{"compound": "B6O18SnSr7", "space_group": "R-3, no. 148", "system": "temperature: 300", "method": "Boltzmann equation in PET-MAD, on a structure that the potential relaxed and DFT didn't", "directionally averaged lattice contribution to the thermal conductivity at room temperature (MLFF + BTE) [W/m-K]": 1.23, "largest principal value of the lattice thermal conductivity tensor at room temperature (machine learning interatomic potential, phonon BTE) [W/m-K]": 1.36, "smallest principal value of the MLIP-based BTE lattice thermal conductivity tensor at room temperature [W/m-K]": 1.16, "max-to-min anisotropy ratio of the phonon thermal conductivity at room temperature from BTE calculations with a machine-learned force field": 1.17, "Tr(κL)/3 of the isotope-pure crystal at room temperature from the phonon Boltzmann equation with an ML interatomic potential [W/m-K]": 1.23, "average phonon linewidth as a percentage of frequency at room temperature from a BTE calculation with a machine learning potential (MLP) [%]": 4.08}
{"compound": "CuInSe2", "space_group": "I-42d", "system": "temperature: 300", "method": "Boltzmann equation in PET-MAD, on a structure that the potential relaxed and DFT didn't", "directionally averaged lattice contribution to the thermal conductivity at room temperature (MLFF + BTE) [W/m-K]": 6.08, "largest principal value of the lattice thermal conductivity tensor at room temperature (machine learning interatomic potential, phonon BTE) [W/m-K]": 6.10, "smallest principal value of the MLIP-based BTE lattice thermal conductivity tensor at room temperature [W/m-K]": 6.05, "max-to-min anisotropy ratio of the phonon thermal conductivity at room temperature from BTE calculations with a machine-learned force field": 1.01, "Tr(κL)/3 of the isotope-pure crystal at room temperature from the phonon Boltzmann equation with an ML interatomic potential [W/m-K]": 6.11, "average phonon linewidth as a percentage of frequency at room temperature from a BTE calculation with a machine learning potential (MLP) [%]": 4.54, "measured": "thermal conductivity 0.086 W/(cm K) (273 K)"}
{"compound": "NiHfBr6", "space_group": "R3", "system": "temperature: 300", "method": "Boltzmann equation in PET-OMat, on a structure that the potential relaxed and DFT didn't", "remark": "without scattering by spins", "directionally averaged lattice contribution to the thermal conductivity at room temperature (MLFF + BTE) [W/m-K]": 1.33, "largest principal value of the lattice thermal conductivity tensor at room temperature (machine learning interatomic potential, phonon BTE) [W/m-K]": 1.93, "Tr(κL)/3 of the isotope-pure crystal at room temperature from the phonon Boltzmann equation with an ML interatomic potential [W/m-K]": 1.33}
{"compound": "sphalerite (zinc monosulfide)", "system": "temperature: 300", "method": "Boltzmann equation in PET-MAD, on a structure that the potential relaxed and DFT didn't", "directionally averaged lattice contribution to the thermal conductivity at room temperature (MLFF + BTE) [W/m-K]": 43.85, "largest principal value of the lattice thermal conductivity tensor at room temperature (machine learning interatomic potential, phonon BTE) [W/m-K]": 43.85, "smallest principal value of the MLIP-based BTE lattice thermal conductivity tensor at room temperature [W/m-K]": 43.85, "max-to-min anisotropy ratio of the phonon thermal conductivity at room temperature from BTE calculations with a machine-learned force field": 1.00, "Tr(κL)/3 of the isotope-pure crystal at room temperature from the phonon Boltzmann equation with an ML interatomic potential [W/m-K]": 50.10, "average phonon linewidth as a percentage of frequency at room temperature from a BTE calculation with a machine learning potential (MLP) [%]": 1.84, "measured": "thermal conductivity 0.27 W/(cm K) (cubic, 300 K)"}
{"compound": "Cd2O5Si", "space_group": "Imm2, no. 44", "system": "temperature: 300", "method": "Boltzmann equation in PET-MAD, on a structure that the potential relaxed and DFT didn't", "directionally averaged lattice contribution to the thermal conductivity at room temperature (MLFF + BTE) [W/m-K]": 1.40, "largest principal value of the lattice thermal conductivity tensor at room temperature (machine learning interatomic potential, phonon BTE) [W/m-K]": 1.63, "smallest principal value of the MLIP-based BTE lattice thermal conductivity tensor at room temperature [W/m-K]": 1.00, "max-to-min anisotropy ratio of the phonon thermal conductivity at room temperature from BTE calculations with a machine-learned force field": 1.63, "Tr(κL)/3 of the isotope-pure crystal at room temperature from the phonon Boltzmann equation with an ML interatomic potential [W/m-K]": 1.40, "average phonon linewidth as a percentage of frequency at room temperature from a BTE calculation with a machine learning potential (MLP) [%]": 5.56}
{"compound": "CaSn(BO3)2", "space_group": "R-3", "system": "temperature: 300", "method": "Boltzmann equation in PET-MAD, on a structure that the potential relaxed and DFT didn't", "directionally averaged lattice contribution to the thermal conductivity at room temperature (MLFF + BTE) [W/m-K]": 11.05, "largest principal value of the lattice thermal conductivity tensor at room temperature (machine learning interatomic potential, phonon BTE) [W/m-K]": 12.63, "smallest principal value of the MLIP-based BTE lattice thermal conductivity tensor at room temperature [W/m-K]": 7.89, "max-to-min anisotropy ratio of the phonon thermal conductivity at room temperature from BTE calculations with a machine-learned force field": 1.60, "Tr(κL)/3 of the isotope-pure crystal at room temperature from the phonon Boltzmann equation with an ML interatomic potential [W/m-K]": 11.35, "average phonon linewidth as a percentage of frequency at room temperature from a BTE calculation with a machine learning potential (MLP) [%]": 1.28}
{"compound": "cadmium(II) selenide (CdSe)", "space_group": "P63mc, no. 186", "system": "temperature: 300", "method": "Boltzmann equation in PET-MAD, on a structure that the potential relaxed and DFT didn't", "directionally averaged lattice contribution to the thermal conductivity at room temperature (MLFF + BTE) [W/m-K]": 6.95, "largest principal value of the lattice thermal conductivity tensor at room temperature (machine learning interatomic potential, phonon BTE) [W/m-K]": 7.62, "smallest principal value of the MLIP-based BTE lattice thermal conductivity tensor at room temperature [W/m-K]": 6.62, "max-to-min anisotropy ratio of the phonon thermal conductivity at room temperature from BTE calculations with a machine-learned force field": 1.15, "Tr(κL)/3 of the isotope-pure crystal at room temperature from the phonon Boltzmann equation with an ML interatomic potential [W/m-K]": 7.09, "average phonon linewidth as a percentage of frequency at room temperature from a BTE calculation with a machine learning potential (MLP) [%]": 3.30, "measured": "CdSe (wurtzite, P63mc): thermal conductivity 0.09 W/(cm K), or 9 W/(m K) (300 K)"}
{"compound": "Sc2O2Se", "space_group": "P-3m1", "system": "temperature: 300", "method": "Boltzmann equation in PET-MAD, on a structure that the potential relaxed and DFT didn't", "directionally averaged lattice contribution to the thermal conductivity at room temperature (MLFF + BTE) [W/m-K]": 11.03, "largest principal value of the lattice thermal conductivity tensor at room temperature (machine learning interatomic potential, phonon BTE) [W/m-K]": 11.70, "smallest principal value of the MLIP-based BTE lattice thermal conductivity tensor at room temperature [W/m-K]": 9.68, "max-to-min anisotropy ratio of the phonon thermal conductivity at room temperature from BTE calculations with a machine-learned force field": 1.21, "Tr(κL)/3 of the isotope-pure crystal at room temperature from the phonon Boltzmann equation with an ML interatomic potential [W/m-K]": 11.45, "average phonon linewidth as a percentage of frequency at room temperature from a BTE calculation with a machine learning potential (MLP) [%]": 1.46}